Computed values

compound; case; method; remark; switching barrier [meV per 8-atom cell]
two-dimensional NbOBr2 monolayer with the NbOI2-type lattice; at +1% biaxial strain, uniform polarization reversal at fixed lattice; LDA; not checked against measurements; 5.88